Task: estimate the rev-vdW-DF2 result for monoclinic PtPdSe3S (P2_1) (under uniaxial strain of +1.5% in the [010] direction).
Answer: maximum first-shell bond length around palladium 2.470 Å and mean transverse strain ε_trans -0.708 %

Task: estimate the DFT (PBEsol) result for monoclinic ordered PdGe0.5Si0.5 (P2_1) (ε_biax = +3% in the (100) plane).
Answer: maximum first-shell bond length around palladium 3.320 Å and ε⊥ (normal to the (100) plane) -3.040 %

Task: estimate the DFT (r2SCAN) result for orthorhombic PdPtSn8 (C222).
Answer: maximum first-shell bond length around palladium 2.821 Å

Task: estimate the DFT (r2SCAN) result for monoclinic Au2PdInSn4 (P2/m) (ε_biax = +1.5% in the (001) plane).
Answer: maximum first-shell bond length around palladium 2.837 Å and ε⊥ (normal to the (001) plane) -1.904 %

Task: estimate the DFT (PBEsol) result for orthorhombic PdPt3Si4 (Amm2).
Answer: maximum first-shell bond length around palladium 2.542 Å

Task: estimate the DFT (r2SCAN) result for orthorhombic PtPdSi2 (Pmc2_1) (under uniaxial strain of +1% in the [001] direction).
Answer: maximum first-shell bond length around palladium 2.920 Å and mean transverse strain ε_trans -0.297 %

Task: estimate the DFT (PBEsol) result for monoclinic Pt3PdGeSi3 (Pm) (ε_biax = +4.5% in the (100) plane).
Answer: maximum first-shell bond length around palladium 3.142 Å and ε⊥ (normal to the (100) plane) -3.779 %

Q: What does DFT (PBEsol) give for PdCdSi (Fmmm)?
A: The maximum first-shell bond length around palladium is 2.749 Å.

Task: estimate the rVV10 result for orthorhombic PdSeS (Pca2_1) (ε_biax = -0.75% in the (001) plane).
Answer: maximum first-shell bond length around palladium 2.503 Å and ε⊥ (normal to the (001) plane) 0.310 %

Q: What does DFT (PBE) give for orthorhombic Ag2PdO2 (Immm) (ε_biax = +1.2% in the (001) plane)?
A: The maximum first-shell bond length around palladium is 2.065 Å and the ε⊥ (normal to the (001) plane) is -1.563 %.

Task: estimate the DFT (PBEsol) result for monoclinic MnFe2PdNi2 (Cm) (ε_biax = +2.4% in the (001) plane).
Answer: maximum first-shell bond length around palladium 2.646 Å and ε⊥ (normal to the (001) plane) -2.627 %

Task: estimate the DFT (PBE) result for monoclinic PdNiSi2 (P2_1/m) (ε_biax = +3% in the (001) plane).
Answer: maximum first-shell bond length around palladium 2.893 Å and ε⊥ (normal to the (001) plane) -3.191 %

Q: What does DFT (PBEsol) give for Pd2InAl3 (Fmm2) (+1% biaxial strain in the (100) plane)?
A: The maximum first-shell bond length around palladium is 2.779 Å and the ε⊥ (normal to the (100) plane) is -0.961 %.

Task: estimate the PBE+D3(BJ) result for PdS2 (Pbca) (+2% biaxial strain in the (001) plane).
Answer: maximum first-shell bond length around palladium 2.380 Å and ε⊥ (normal to the (001) plane) -6.037 %

Task: estimate the DFT (PBEsol) result for orthorhombic PdNi3 (Cmmm) (ε_biax = -2.4% in the (100) plane).
Answer: maximum first-shell bond length around palladium 2.592 Å and ε⊥ (normal to the (100) plane) 2.280 %

Q: What does DFT (PBE) give for orthorhombic PdNiGeSi (Pmn2_1) (ε_biax = +0.5% in the (100) plane)?
A: The maximum first-shell bond length around palladium is 2.842 Å and the ε⊥ (normal to the (100) plane) is -0.829 %.